Task: estimate the r2SCAN result for the Al atom at the [1-100]-axis symmetric tilt grain boundary on the (11-24) plane of hcp Ru (solute at its minimum-energy site, area per solute 0.65 nm²).
Answer: shortest Al-Ru distance from the solute 2.37 Å, Bader charge of the Al solute 2.01 e and Voronoi volume of the Al solute 14.2 Å³